| compound | case | theory | remark | C_Q(⁷¹Ga) [MHz] |
|---|---|---|---|---|
| InGaZnO4 (amorphous) | Ga atom (bonded to 4 O at 1.82 to 1.86 Å), defect-free, quenched sample 3 | LAK on r2SCAN geometries | such values missed their lab check; a learned potential made the glass; the sign means little, as η is near 1 | -13.6 |